Simulation summary

Calculations on a Ga vacancy near the amorphous Al₂O₃/amorphous InGa₃Zn₂O₈ interface (2.2 angstroms inside the InGa₃Zn₂O₈ (amorphous) from interface 1) with TASK (remark: one site in one model; a metastable level in HSE06; the glass itself may hold the carrier; the defect moves or rebonds away from this site; includes a wider rearrangement of the stack; the same calculation in HSE06 missed its lab check) yield a (-1/-2) charge transition level above the VBM of amorphous InGa₃Zn₂O₈ of 0.95 eV.
With HISS, we obtain for oxygen vacancy near the a-HfO₂/a-InGa₃Zn₂O₈ interface (interface 2, depth 2.6 Å into a-InGa₃Zn₂O₈, CN(Ga) = 1, CN(In) = 1, CN(Zn) = 1) (remark: one site in one model; one charge is only metastable; the glass itself may hold the carrier; not converged with the cell's size; a lower structure may be missing; the same calculation in HSE06 missed its lab check) a (+2/+1) charge transition level above the VBM of amorphous InGa₃Zn₂O₈ of 4.41 eV.